Calculated properties

trigonal CaMg2Sb2 (0001)/orthorhombic SrH2 (100) heterojunction
functional: r²SCAN+rVV10 with HSE06 band edges
valence offset (film less substrate): 1.98 eV
conduction offset (film less substrate): -1.06 eV

Fd-3m Gd2Sn2O7(110) on Fd-3m Si(110)
functional: r²SCAN+rVV10 with HSE06 band edges
remark: 4f levels left out
valence offset (film less substrate): -2.35 eV
conduction offset (film less substrate): 1.09 eV

cubic AlAs (110)/tetragonal InGaP2 (100) [zincblende (110)] heterojunction, lattice match 3
functional: r²SCAN+rVV10 with dielectric-dependent hybrid r²SCAN band edges
remark: this method missed its lab check
valence offset (film less substrate): -0.28 eV
conduction offset (film less substrate): 0.06 eV

cubic CdSe (111)A/hexagonal MoSe2 (0001) heterojunction
functional: r²SCAN+rVV10 with HSE06 band edges
valence offset (film less substrate): 0.05 eV
conduction offset (film less substrate): 0.04 eV

tetragonal InGaP2 (001) [zincblende (100)]/tetragonal ZnGeAs2 (100) heterojunction, lattice match 3
functional: HSE06 hybrid DFT
remark: not checked against measurements
valence offset (film less substrate): -0.44 eV
conduction offset (film less substrate): 0.30 eV

cubic SiGe (110)/tetragonal Ga2AsP (100) [zincblende (110)] heterojunction, lattice match 3
functional: r²SCAN+rVV10
remark: this method missed its lab check
valence offset (film less substrate): 0.46 eV
conduction offset (film less substrate): -0.25 eV

tetragonal Si3Ge (112) [diamond structure (110)]/tetragonal AlInP2 (112) [zincblende (110)] heterojunction
functional: r²SCAN+rVV10 with HSE06 band edges
remark: not checked against measurements
valence offset (film less substrate): 0.73 eV
conduction offset (film less substrate): -0.63 eV

marcasite-type OsSb2 (110)/cubic AlAs (110) heterojunction
functional: r²SCAN+rVV10 with HSE06 band edges
valence offset (film less substrate): 0.18 eV
conduction offset (film less substrate): -0.92 eV